Formula  Space group  Case  Functional  Result
Sn<sub>2</sub>NiAuPd  P3m1  -  MACE-MPA-0 (machine-learned potential)  lowest Γ-point phonon frequency excluding acoustic modes (imaginary reported as negative) 30.71 cm^-1
Nb<sub>2</sub>ZrMgO<sub>8</sub>  P2  neutral vacant Nb site (site 2 of 2), 48 atoms per supercell  HSE06  calculated widest DOS gap near the Fermi level E<sub>F</sub> 2.182 eV; calculated HOMO-LUMO gap 2.182 eV; total spin magnetic moment of the cell 5 Bohr magnetons; largest single-site spin moment (m<sub>max</sub>) 1.299 Bohr magnetons
Sc<sub>4</sub>O  C2/c  Lu on the Sc site (14-fold site), site fraction 1/24  r2SCAN  N(E) within ~0.4 eV of E<sub>F</sub> 1.328 states/eV per atom
Co<sub>3</sub>Ir<sub>4</sub>Ru  P4/mmm  -  PET-OMat-S (machine-learned potential)  bulk modulus 251 GPa
In5GaAl2As8  Amm2  -  HSE06  calculated VBM–CBM gap 0.95 eV
MgHfFe4  F-43m  -  TM  N(E) within ~0.4 eV of E<sub>F</sub> 0.831 states/eV per atom; degree of spin polarisation around E<sub>F</sub> -6.50 %; largest single-site spin moment (m<sub>max</sub>) 1.682 Bohr magnetons
HgPdCs<sub>2</sub>Cl<sub>6</sub>  I4/mmm  (1 0 0) slab, 11.1 Å thick film  HSE06  ionization energy 7.01 eV
AlTaTi  P6<sub>3</sub>/mmc  (10-10) slab, 7.9 Å thick film  r2SCAN  N(E) within ~0.2 eV of E<sub>F</sub> 0.840 states/eV per atom